First-principles data

Calculations on Al_Mg in MgGa3 (space group #194) (site fraction 1/6) with r²SCAN (remark: doubtful) yield a c of 4.847 Å.
Calculations on N substituting for O (site 2 of 4) in HfZr3O8 (space group P-4m2) (12.5% N) with PBEsol yield a c of 10.27 Å, a doped-site bond distance d_avg, averaged over the 2 nearest neighbours of 2.156 Å and a relative change in volume per atom of 2.526 %.
Calculations on ordered Si0.5Ge0.5O2 (space group #1) with PBEsol (remark: doubtful) yield a c of 7.227 Å.
With PBEsol, we obtain for Cu_Ni (site 4 of 7) in Fe2Co2PtNi7 (space group #25) (with 14.3% copper) (remark: doubtful) a c of 10.57 Å.
With r²SCAN, we obtain for Sb_Si (site 5 of 6) in Si3CGe2 (space group #156) (with 16.7% antimony) (remark: doubtful) a c of 18.36 Å.
Calculations on P_Te in ZrGeTe (space group #129) (site fraction 1/8) with PBE (remark: doubtful) yield a c of 8.748 Å and a relative change in volume per atom of -1.672 %.
With LDA, we obtain for aluminum antimonide (space group #119) ((001) biaxial strain, ε_∥ = -1.5%) (remark: doubtful) a c of 6.223 Å.
With PBE, we obtain for Lu substituting for Ca in CaF2 (space group I4/mmm) (under +1% of biaxial strain in the (001) plane, 1 in 8) (remark: doubtful) a c of 5.536 Å, a doped-site bond distance d_avg, averaged over the 8 nearest neighbours of 2.294 Å and a relative change in volume per atom of 0.895 %.
With PBEsol, we obtain for Bi_Sb in NiSb2O4 (space group #135) (site fraction 1/8) (remark: not the ground state) a c of 6.044 Å, a doped-site bond distance d_avg, averaged over the 3 nearest neighbours of 2.129 Å and a relative change in volume per atom of 0.186 %.
With LDA, we obtain for B_Si in La2Si3O9 (space group #176) (site fraction 1/6) a c of 9.838 Å, a doped-site bond distance d_avg, averaged over the 4 nearest neighbours of 1.461 Å and a relative change in volume per atom of -3.295 %.
With PBEsol, we obtain for Si_As in Ni2Zn2SbAs (space group #99) (site fraction 1/4) a c of 6.859 Å, a doped-site bond distance d_avg, averaged over the 5 nearest neighbours of 2.398 Å and a relative change in volume per atom of 1.494 %.
With PBE, we obtain for Si_Al (next to 1 Ag, 6 Al, 4 Ni and 3 Ru) in RuNi2AgAl4 (space group #166) (with 25% silicon) (remark: doubtful) a c of 21.14 Å.
Calculations on TiMoSeTe3 (space group P3m1) with rev-vdW-DF2 (remark: doubtful) yield a c of 13.50 Å.
With PBE, we obtain for Ge_In in InBP2 (space group #115) (site fraction 1/8) (remark: doubtful) a c of 5.544 Å.
With PBE, we obtain for Se substituting for S in S (space group P3221) (1 in 27) a c of 4.442 Å and a doped-site bond distance d_avg, averaged over the 2 nearest neighbours of 2.233 Å.
With r²SCAN, we obtain for Ga substituting for Zn in RbZn4As3 (space group P4/mmm) (25% Ga) (remark: doubtful: the k-mesh, or the interpolation on it, may be too coarse) a c of 9.824 Å.
With PBEsol, we obtain for P_C (site 3 of 4) in ordered Sn0.25Ge1.75C (space group #156) (with 8.33% phosphorus) (remark: doubtful) a c of 17.80 Å.
With rev-vdW-DF2, we obtain for Sb_W in ordered W0.5Mo0.5Te2 (space group #187) (site fraction 1/4) a c of 14.56 Å, a doped-site bond distance d_avg, averaged over the 6 nearest neighbours of 2.993 Å and a relative change in volume per atom of 5.122 %.
With r²SCAN+D3(BJ), we obtain for α-mercury sulfide a c of 9.556 Å. In the lab, HgS (P3221) shows a = 4.149, c = 9.495 Å (α, cinnabar).
With PBE+D3(BJ), we obtain for CuSnO2 (space group #99) (remark: doubtful) a c of 4.085 Å.
Calculations on PTO (space group #160) with PBEsol (remark: doubtful) yield a c of 6.897 Å.
Calculations on ScGaF6 (space group #148) with PBE (remark: doubtful) yield a c of 13.72 Å and an average distance between Ga and its 6 nearest neighbours of 1.934 Å.
Calculations on Sb_Sn (site 1 of 2) in ordered Sn0.2Ge0.8 (space group #8) (site fraction 1/6) with PBE (remark: doubtful) yield a c of 17.35 Å.
Calculations on N_C in carbon (space group #69) (site fraction 1/48) with r²SCAN+rVV10 (remark: doubtful: the cells may differ in a second way, such as a distortion that only some of them made, so their differences needn't come from the stated change) yield a c of 6.608 Å and a relative change in volume per atom of -1.340 %.